tetragonal NiCu3 in No. 123 | DFT-LDA | cell volume per atom: 10.7 Å3/atom
trigonal Pt2Al3 in No. 164 | DFT (PBEsol) | near-Fermi-level density of states (DOS, window half-width ≈ 0.2 eV): 0.174 states/eV per atom | Hill-averaged shear modulus GH: 80.63 GPa | Hill-averaged Young's modulus: 208.3 GPa | c11: 264.2 GPa | c12: 116.3 GPa | c13: 106.9 GPa
tetragonal ScGaAlN3 in No. 107, +4.5% shear strain between [110] and [001] | DFT (PBEsol) | lowest q = 0 optical phonon frequency ν_opt (minus sign if imaginary): 135.9 1/cm | directionally averaged lattice thermal conductivity κL at room temperature: 4.951 W/m·K | basal-plane (⊥ c) lattice thermal conductivity at room temperature: 5.734 W/m·K | phonon thermal conductivity along the c-axis at room temperature: 3.383 W/m·K | mean phonon thermal conductivity κph at room temperature, excluding phonon-isotope scattering: 4.957 W/m·K
YRh3Al in Pm-3m | DFT-LDA | νH: 0.373
antifluorite lithium telluride, +2.4% uniaxial strain along [111] | vdW-DF | calculated direct band gap: 3.105 eV
tetragonal ScAg4 in No. 87 | PET-OMAD-S (machine-learned potential) (remark: without LO-TO splitting) | highest phonon wavenumber at q = 0 (without LO–TO splitting): 220 1/cm
trigonal ordered Sc0.5Ga0.5N in No. 156, on the lattice of ScInN2 | PW91+SOC | calculated direct band gap: 1.482 eV
zinc blende gallium phosphide | DFT (PBEsol) | calculated density: 4.157 g/cm³ | ⟨dNN⟩: 2.355 Å | length of lattice vector a: 5.439 Å | mean distance d_avg of the 4 nearest atoms from the Ga site: 2.355 Å; vs measured: density 4138 kg/m³ (zincblende, 298 K), a = 5.451 Å (zincblende, 300 K)